Ga2BAs3 (P3m1), neutral B interstitial, 24-atom cell, from the pure elements
functional: r²SCAN
remark: doubtful
formation enthalpy: 2.27 eV

Fe₂Mn (P3̄m1, no. 164)
functional: PBEsol
remark: not the ground state
E_form: 0.03 eV/atom

ordered In₀.₅Ga₀.₅Se (Cm, no. 8), atomically thin sheet, thickness of 4 layers
functional: HSE06@PBE
remark: doubtful
ionization energy: 5.42 eV

NbMo3Se8 (Pmm2), S substituting for Se (site 3 of 4), 1 in 16
functional: PET-OMAD-S (machine-learned potential)
remark: doubtful: it includes the strain energy of another functional's geometry
energy of substitution: -0.34 eV